DFT results

r²SCAN run on MnFe2Ni3 (C2/m), (1 0 0) slab, 3.7 Å film finished: DOS near EF (about ±0.2 eV) = 0.677 states/eV per atom, degree of spin polarisation around EF = -55.78 %, maximum atom-resolved spin moment = 3.631 μ_B
HSE run on Ti2VGe2 (P4/mbm), (101) surface, 7.7 Å film finished: DOS near EF (about ±0.2 eV) = 0.415 states/eV per atom